Calculated properties

formula; symmetry; system; functional; remark; result
Mn segregated at the fcc Ir Σ5 (210)[001] symmetric tilt GB; -; on Ir sites, solute coverage 1.21 atoms/nm²; LDA + Landauer transport; "the same calculation in r2SCAN missed its lab check on pure metals' clean boundaries; what a magnetic solute adds depends strongly on the functional; may not be converged"; "specific resistance for spin-up electrons 0.947 fΩ m²; spin-down resistance-area product 0.977 fΩ m²"
AlCl on Al/Rh-terminated RhAl(110); -; -; rev-vdW-DF2; this method missed its lab check; "energy of adsorption (negative = exothermic) -3.03 eV; formation energy E_f with respect to solid aluminum and gaseous HCl and H2 -2.65 eV"
an isolated pair of neutral Zr and Au atoms; -; lowest electronic state found, classical scattering by the repulsive part of the potential, by centre-of-mass energy; scalar-relativistic Hartree-Fock; not checked against measurements; "transport cross-section σtr at E = 100 eV 5.20 Å²; transport cross-section σtr at E = 300 eV 3.41 Å²; transport cross-section σtr at E = 1000 eV 2.00 Å²; transport cross-section σtr at E = 3000 eV 1.11 Å²"
Cu2O(100) with 5.6 bridging OH/nm² (model of native copper oxide); -; tetraisopropoxohafnium adsorbed, in-plane cell area 1.43 nm²; transition-state theory on HSE06-D3(BJ)//r²SCAN+rVV10; "not checked against measurements; crowded by its periodic images; includes a rearrangement of the surface"; "kB T² d ln k_des/dT for molecular desorption at 250 °C 1.66 eV; log10 of the rate coefficient for molecular desorption in s⁻¹ at 150 °C 2.8; log10 of the rate coefficient for molecular desorption in s⁻¹ at 250 °C 6.6; log10 of the rate coefficient for molecular desorption in s⁻¹ at 350 °C 9.2; log10 of the rate coefficient for molecular desorption in s⁻¹ at 450 °C 11.0"
polar Pca2_1 HfO2(001) slab between the (111) faces of two iridium electrodes shorted together; -; 8 cation planes thick, fcc Ir strained to fit the film, abrupt single-domain model, polarization counted from cubic fluorite, at the interface that the polarization points toward; r²SCAN+rVV10; "not checked against measurements; the electrode is strained by up to 6.4%"; "number of contacts per unit area between film O and electrode Ir atoms 7.6 per nm²; smallest interatomic separation between film-side O and electrode-side Ir 2.12 Å; mean contact distance d(O_film–Ir_electrode) 2.13 Å; number of contacts per unit area between film Hf and electrode Ir atoms 30.6 per nm²; smallest interatomic separation between film-side Hf and electrode-side Ir 2.79 Å; mean contact distance d(Hf_film–Ir_electrode) 3.10 Å"
a-InGaZnO4 (cooling rate 270 K/ps); -; "O atom (bonded to 1 In, 1 Ga and 2 Zn; 3.92 Å from the defect) at an O vacancy holding one H (charge +1; as H on metal; the missing O was bonded to 2 In, 1 Ga and 1 Zn; nearest metals In at 2.0 Å, Zn at 2.2 Å, In at 2.8 Å, Ga at 3.3 Å and Ga at 3.5 Å)"; r²SCAN; "such values missed their lab check; a learned potential made the glass; includes a lasting rearrangement of the glass"; "¹⁷O quadrupole coupling C_Q (eQV_zz/h) 3.83 MHz; asymmetry parameter η of the electric field gradient tensor 0.48"
BN; F-43m; vacancy of N, charge +2, spin 1/2, about Td symmetry, nucleus: B with 3 N at 1.49 Å, with the most spin, mean of 4 alike; r²SCAN on HSE06 geometries; in a test radical the isotropic part was over 25% off the all-electron value; "¹¹B isotropic HFCC 20.7 MHz; ¹¹B anisotropic hyperfine constant b (A∥ = a + 2b) 9.87 MHz"
zinc-blende AsGa; F-43m; -; HSE06 (partly with r²SCAN force constants) + 3- and 4-phonon and isotope scattering; not checked against measurements; "⟨τph⁻¹⟩ (0.5 THz, 300 K) 1.7 ns⁻¹; ⟨τph⁻¹⟩ (1 THz, 300 K) 4.3 ns⁻¹; ⟨τph⁻¹⟩ (1.5 THz, 300 K) 7.9 ns⁻¹; ⟨τph⁻¹⟩ (2 THz, 300 K) 27 ns⁻¹; ⟨τph⁻¹⟩ (3 THz, 300 K) 50 ns⁻¹; ⟨τph⁻¹⟩ (4 THz, 300 K) 69 ns⁻¹"
a-InGaZnO (In:Ga:Zn = 1:3:2); -; "Zn atom (bonded to 4 O; 3.05 Å from the defect) at an O vacancy (charge +2; the missing O was bonded to 3 Ga; nearest metals Ga at 1.9 Å, Ga at 1.9 Å, Ga at 2.4 Å, Zn at 2.7 Å and Zn at 3.1 Å)"; r²SCAN; "not checked against measurements; a learned potential made the glass; without the cell's charged background, about 0.2 eV higher per unit of positive charge; with the core hole its sign may differ"; "initial-state Zn 1s binding energy relative to the average for zinc in the defect-free film 0.12 eV; initial-state Zn 1s core-level binding energy shift relative to the same atom in the defect-free structure 0.81 eV"
the gas-phase reaction Zn(iPr-amd)(C2H5) → Zn(iPr-amd) + C2H5; -; iPr-amd: N,N'-diisopropylacetamidinate; optB88-vdW//PBE0-D3(BJ); not checked against measurements; molar enthalpy of reaction at 298 K 267.7 kJ mol⁻¹
a-InGaZnO (In:Ga:Zn = 5:1:6); -; In atom (bonded to 4 O at 2.03 to 2.08 Å), melt-quench model no. 1, without defects; HSE06 on r²SCAN geometries; "such values missed their lab check, which had only other elements; a learned potential made the glass"; quadrupole coupling constant C_Q of ¹¹⁵In 308 MHz
a-InGaZnO (In:Ga:Zn = 1:1:4); -; "Zn atom (bonded to 4 O; 3.57 Å from the defect) at interstitial H (charge +1; as a hydroxyl; nearest metals Zn at 2.3 Å, Zn at 2.5 Å, Zn at 2.5 Å, In at 2.6 Å and Ga at 2.7 Å)"; r²SCAN; "such values missed their lab check; a learned potential made the glass"; "⁶⁷Zn quadrupole coupling constant (C_Q) 14.4 MHz; asymmetry parameter η of the electric field gradient tensor 0.81"
the gas-phase dissociative ionization e⁻ + Se(CF3)Cl → Se(CF3) + Cl⁺ + 2 e⁻; -; -; ωB97M-V//ωB97X-D3(BJ); not checked against measurements; thermochemical threshold at 0 K 15.57 eV
a-InGaZnO (In:Ga:Zn = 2:1:1); -; "Zn atom (with a share of the trapped electrons; neighbours O at 1.93, 1.95 and 2.13 Å; nearest metal In at 2.64 Å; 1.68 Å from the defect) at an O vacancy (charge 0; the missing O was bonded to 3 In and 1 Zn; nearest metals Zn at 1.7 Å, In at 2.1 Å, In at 2.1 Å, In at 2.6 Å and In at 3.5 Å)"; r²SCAN; "not checked against measurements; a learned potential made the glass; with the core hole its sign may differ"; "initial-state Zn 1s binding energy relative to the average for zinc in the defect-free film 0.77 eV; initial-state Zn 1s core-level binding energy shift relative to the same atom in the defect-free structure 0.55 eV"
gas-phase oxidative addition Ru(chd)(CO)2 + CH4 → RuH(CH3)(chd)(CO)2; -; chd: 1,3-cyclohexadiene; r²SCAN-D4//ωB97X-D3(BJ); the same calculation in ωB97M-V missed its lab check on activation energies; activation enthalpy ΔH‡ at 298 K for the singlet pathway from isolated reactants 60.5 kJ mol⁻¹
wurtzite-type AlN with zinc substituted on 4.17% and vanadium on 2.08% of the cation sites; -; fully relaxed, single Al45Zn2VN48 SQS; HSE06; the same calculation in r2SCAN+rVV10 missed its lab check; "in-plane optical dielectric constant (perpendicular to c) 4.31; ε∞,∥ 4.53"
CH2CHCHCH2/Ru(10-15) adsorption system; -; -; rev-vdW-DF2; this method missed its lab check; "energy of adsorption (negative = exothermic) -3.16 eV; E_form using CH4 gas and H2 gas as references 1.61 eV"
SiO2 (amorphous, Si-CH3 coverage 4.1 nm⁻²); -; etch step (*O)3Si(CH3) + HF(g) + H2O(g) → (*O)3SiF + CH4(g) + H2O(g) (HF replacing CH3, with H2O as the proton's relay), reaction site: Si, initial bonds to O: 1.61, 1.64 and 1.66 Å, to C: 1.84 Å, bond broken: 1.84 Å, cell area: 1.45 nm²; r²SCAN+rVV10; "may include the release of crowding strain; one patch of a glass that a learned potential made; one site of one small amorphous model"; bond length d_Si–F in the product for the bond formed in the reaction 1.58 Å
*CCN → *C2 + *N on CoSi2(111) (Si-terminated); -; -; optB88-vdW//rev-vdW-DF2; "the same calculation in rev-vdW-DF2 missed its lab check; the surface itself rearranges"; energy barrier for the surface reaction from the adsorbed initial state 1.20 eV
interstitial F in non-crystalline In-Zn oxide of metal ratio In:Zn = 1:2; -; fluoride when the charge is -1, F bridging Zn, Zn and In at 2.13, 2.14 and 2.49 Å respectively, Fermi level at the CB minimum, μ_F taken from ½F2; HSE06 (relaxed in HSE06); "a learned potential made the glass; not checked against measurements; one site in one model"; defect formation energy E^f[X^q] for q = -1 -3.30 eV
a-InGaZnO (In:Ga:Zn = 4:2:3); -; Ga atom (bonded to 4 O at 1.80 to 1.86 Å), melt-quench model no. 5, without defects; r²SCAN; "such values missed their lab check; a learned potential made the glass"; "⁷¹Ga quadrupole coupling constant (C_Q) 10.0 MHz; asymmetry parameter η of the electric field gradient tensor 0.37"
P2* dissociation to 2 P* on Mo(321); -; -; r²SCAN+rVV10//rev-vdW-DF2; "the same calculation in rev-vdW-DF2 missed its lab check; no saddle, as the path falls straight to the products"; peak energy of the proposed reaction pathway with respect to the adsorbed reactant 0.16 eV
4H-CSi; -; O-on-C substitution paired with a vacancy on the C sublattice, 4H polytype, charge +1, spin 1/2, on the hexagonal site of C and the quasi-cubic site of C, about Cs symmetry, nucleus: Si with 3 C at 1.87 to 1.91 Å and 1 Si at 2.62 Å, with the most spin, mean of 2 alike; PBEsol on HSE06 geometries; the isotropic part lacks core polarization; "²⁹Si a_iso -194 MHz; anisotropic ²⁹Si hyperfine constant b (A∥ = a + 2b) -26.0 MHz"
bixbyite In2O3; -; Si-on-In substitution, S6 site of the In sublattice, net charge +1, 1x10^20 defects per cm^3, ignoring scattering by free electrons and holes; PBEsol (partly with r²SCAN force constants) + T-matrix and Boltzmann transport; "the same calculation in r2SCAN missed its lab check on dopants that give free carriers; the defect's scattering is probably a little low"; phonon thermal conductivity at 300 K with defect-induced force-constant changes but no mass difference 12.1 W/mK